Simulation summary

| Formula | Space group | Case | Theory | Remark | Highest phonon wavenumber at q = 0 (without LO–TO splitting) [cm-1] |
|---|---|---|---|---|---|
| Na2PtO2 | Immm | +1.5% uniaxial strain along [001], other dimensions held | r2SCAN | without LO-TO splitting | 550 |